With r2SCAN+U on a learned potential's paths, we obtain for Ni vacancy diffusion in rock-salt NiO (ion charge: 2, path: the easiest) a migration barrier of 1.77 eV. Calculations on Au₂CaGe₂ (I4/mmm) with DFT-r2SCAN yield a field gradient Vzz (Au) of -25.8 ×10²¹ V/m² and a field gradient's asymmetry (Au) of 0.00. With DFT-r2SCAN, we obtain for CuGa₄Ir₂Sr (R3̄m) a field gradient Vzz (Ir) of 6.27 ×10²¹ V/m² and a field gradient's asymmetry (Ir) of 0.00. Calculations on CaYAu2 (P4/mmm) with DFT-r2SCAN yield a field gradient Vzz (Au) of -9.20 ×10²¹ V/m², a field gradient's asymmetry (Au) of 0.64, a quadrupole coupling size (Au) of 122 MHz and a highest NQR line (Au) of 64.9 MHz. Calculations on the Mössbauer signal from 197Au nuclei in Au₂Cs₈S₃ (Cmmm) with r2SCAN+rVV10 yield a quadrupole splitting (Au) of -0.31 mm/s, a field gradient Vzz (Au) of -2.89 ×10²¹ V/m² and a field gradient's asymmetry (Au) of 0.25. Calculations on P₃Rb₂ (Fmmm) with HSE06 + spin-orbit coupling yield a undoped Seebeck coefficient with scattering by density of states (600 K) of -23 μV/K and a undoped Seebeck coefficient with scattering by density of states (900 K) of 156 μV/K. Calculations on NdOs₂Si₂ (I4/mmm) with DFT-r2SCAN yield a field gradient Vzz (Os) of 18.7 ×10²¹ V/m², a field gradient's asymmetry (Os) of 0.00, a quadrupole coupling size (Os) of 389 MHz and a highest NQR line (Os) of 194 MHz. Calculations on conduction-band electrons in CsGa₇ (R3̄m) with r2SCAN + spin-orbit coupling (remark: The undoped crystal's own electrons and holes change the coefficient by 10 μV/K or more up to 10²¹ per cm³ at 300 K, up to 10²¹ at 600 K and up to 10²¹ at 900 K, and the second set's often at heavier doping and lower temperature too. Those values hang on the overlap, and on giving electrons and holes the same relaxation time. r2SCAN can close a real gap. HSE06 gives these bands no gap) yield a highest power factor over relaxation time (900 K) of 34 ×10¹⁰ W/(m K² s). With r2SCAN + spin-orbit coupling, we obtain for Ca2CoGa3 (P63/mmc) an orbital moments (spins along c, Ga) of 0.000 μB and an orbital moments (spins along [120], Ga) of -0.002 μB. With HSE06 + spin-orbit coupling, we obtain for conduction-band electrons in FeNb₂PtSn₂ (I4̄2d) a Seebeck coefficient at 600 K (doping 1e+18 per cm³) of -554 μV/K, a Seebeck coefficient at 600 K (doping 1e+19 per cm³) of -357 μV/K, a Seebeck coefficient at 600 K (doping 1e+20 per cm³) of -175 μV/K and a Seebeck coefficient at 600 K (doping 1e+21 per cm³) of -73 μV/K. With DFT-HSE06, we obtain for ClPrTe (P4/nmm) a undoped Seebeck coefficient (a, 600 K) of 28 μV/K and a undoped Seebeck coefficient (a, 900 K) of -24 μV/K. Calculations on Ca at the Nd position (Ca_Nd) in I₃NdO₉ (P2₁/c) (atomic chemical potentials pinned by the products of host decomposition) with r2SCAN with HSE06 band edges yield a formation energy with Fermi level in mid gap of 0.23 eV. With r2SCAN with hybrid band edges, we obtain for the Ge–a-Sr₀.₉Hf₀.₁O₁.₁ interface (remark: a learned potential made the glass; this method failed its lab check) an electron barrier of 2.228 eV. Calculations on IrNi₁₂Pt₃ (P4/mmm) with r2SCAN + spin-orbit coupling yield a magnetic anisotropy constant of 1.96 MJ/m³, a magnetic anisotropy energy of 0.18 meV per magnetic atom, a magnetic anisotropy field of 6.6 T, a magnetic hardness parameter of 2.09 and a bound on the energy product of 113 kJ/m³. Calculations on Ge₂IrYb₂ (C2/m) with DFT-r2SCAN yield a field gradient Vzz (Ir) of 17.9 ×10²¹ V/m², a field gradient's asymmetry (Ir) of 0.46, a quadrupole coupling size (Ir) of 354 MHz and a highest NQR line (Ir) of 183 MHz. Calculations on TaN on CdSe(000-1) with DFT-r2SCAN yield an interface energy of 0.32 J/m². Calculations on the VS₂–ML Bi₂Se₃ interface with r2SCAN+rVV10 with HSE06 band edges (remark: this method failed a lab check: a barrier's change between two contacts, against spectra) yield an electron barrier of -0.011 eV. Calculations on the Mössbauer signal from 193Ir nuclei in IrSc₃Te₂Zr₃ (P6̄2m) with DFT-r2SCAN yield a quadrupole splitting (Ir) of 4.43 mm/s, a field gradient Vzz (Ir) of 28.8 ×10²¹ V/m² and a field gradient's asymmetry (Ir) of 0.00. With r2SCAN + spin-orbit coupling, we obtain for YMnInTe3 (Cmcm) an orbital moments (spins along [1 −0.54 0], Mn) of 0.041 μB and an orbital moments (spins along [1 0.15 0], Mn) of 0.040 μB. With DFT-HSE06, we obtain for a random alloy of Ba1.5Sr1.5GeO (Pnma) a theoretical band gap with spin-orbit coupling of 0.58 eV and a theoretical gap bowing of 0.23 eV. With r2SCAN + spin-orbit coupling, we obtain for MnNi₂Rh₃ (Cmmm) an orbital moments (spins along b, Mn) of 0.027 μB, an orbital moments (spins along b, Ni) of 0.034 μB, an orbital moments (spins along a, Mn) of 0.030 μB and an orbital moments (spins along a, Ni) of 0.037 μB. Calculations on UTiI6 (C2/m) with r2SCAN+U+rVV10 shifted to the HSE06 gap yield a refractive index at 589 nm of 1.84 and a direct absorption at 589 nm of 7.3 per μm. With r2SCAN + spin-orbit coupling, we obtain for Fe₂PtZr₆ (Immm) a magnetic anisotropy constant of 0.084 MJ/m³ and a magnetic anisotropy energy of 0.091 meV per magnetic atom. Calculations on CoNiP₂Sc (I4̄m2) with r2SCAN + spin-orbit coupling yield an orbital moments (spins along c, Co) of 0.041 μB, an orbital moments (spins along c, Ni) of 0.017 μB and an orbital moments (spins along a, Co) of 0.033 μB.